Simulation summary

Compound & Symmetry & System & Method & Remark & Result & measured \\
\hline
MgHfO$_{3}$ & #8 & - & PBE & - & avg. 1NN shell distance (Mg site) 2.211 Å & - \\
Sc$_{3}$CoC$_{4}$ & #71 & -1% [100] uniaxial strain & PBEsol & - & calculated bandgap 0.00 eV & unstrained Sc3CoC4 (Immm): band gap 0 eV (a metal, no gap) \\
YPd$_{3}$Ge & #99 & (001) biaxial strain, ε = +1% & PBEsol & - & strain along the (001) plane normal -1.063 % & - \\
Zr$_{3}$Si$_{3}$N$_{8}$ & #174 & lattice fixed to that of Ge$_{3}$Si$_{3}$N$_{8}$ & PBE & doubtful & harmonic mean of the directional hole effective masses 0.689 m_e & - \\
Zr$_{2}$TiPtSi$_{4}$ & #6 & - & r2SCAN & - & lattice parameter a 5.012 Å; lattice parameter b 3.737 Å; length of lattice vector c 7.225 Å; density ρ 6.601 g/cm^3; average nearest-neighbor distance ⟨d$_{NN}$⟩ 2.509 Å; β (conventional cell) 91.38 deg & - \\
NbMoCo$_{2}$ & #65 & - & PET-OMat-S (machine-learned potential) & - & softest optical mode frequency at q = 0 (negative if unstable) 64.92 cm^-1 & - \\
Mg$_{4}$Ir$_{10}$CoNiB$_{4}$ & #83 & - & r2SCAN & - & calculated bandgap 0.00 eV & - \\
Al$_{2}$SeS & #160 & external pressure of 3 GPa & r2SCAN+rVV10 & - & effective mass of electrons 0.44 m_e & - \\
hexagonal Ni$_{2}$In & #194 & - & r2SCAN & - & lattice parameter a 4.268 Å; length of lattice vector c 5.190 Å; density ρ 9.418 g/cm^3; average nearest-neighbor distance ⟨d$_{NN}$⟩ 2.508 Å & a = 4.179, c = 5.131 Å (Ni2In type, β form) \\
Nb$_{3}$CrN$_{4}$ & #44 & (010) biaxial strain, ε = -0.5% & CHGNet 0.3.0 (machine-learned potential) & - & strain-induced change in total energy 0.739 meV per atom; ⟨σ$_{∥}$⟩ (tension positive) -2.347 GPa & - \\
BaAl4 & I4/mmm & - & r2SCAN & - & average DOS within approximately ±0.2 eV of the Fermi level 0.245 states/eV per atom & - \\
BiGaO$_{2}$Te & #107 & - & SevenNet-l3i5 (machine-learned potential) & - & softest optical mode frequency at q = 0 (negative if unstable) -68.90 cm^-1 & - \\